DFT results

When an O atom (neighbours Ga at 1.87 Å (which has 4 O), Ga at 1.88 Å (3 O), In at 2.24 Å (5 O); 3.18 Å from the defect) at an O vacancy (charge +1; the missing O was bonded to 2 In and 1 Ga; nearest metals Ga at 1.9 Å, In at 2.1 Å, In at 2.4 Å, Ga at 3.0 Å and Ga at 3.4 Å) in a-InGaO (In:Ga = 1:2) is calculated with HSE06 on r²SCAN geometries (remark: a learned potential made the glass; this form is never the stable one in HSE06), the net s spin on the atom (in its PAW sphere) is 0.004 electrons and the net p spin on the atom (in its PAW sphere) is 0.056 electrons.
We ran LAK on r²SCAN geometries on an In atom (neighbours O at 2.10, 2.12, 2.14, 2.20 and 2.23 Å; nearest metal Zn at 3.01 Å; 3.61 Å from the defect) at an O vacancy holding one H (charge 0; as H on metal; the missing O was bonded to 1 In, 1 Ga and 1 Zn; nearest metals Ga at 1.7 Å, Zn at 1.9 Å, Zn at 2.9 Å, In at 3.1 Å and In at 3.6 Å) in InGaZnO4 (amorphous, low density, 5.24 g/cm³) (remark: a learned potential made the glass; it may ionize in a larger cell) and found that its net s spin on the atom (in its PAW sphere) is 0.007 electrons, its net p spin on the atom (in its PAW sphere) is 0.001 electrons and its net d spin on the atom (in its PAW sphere) is 0.000 electrons.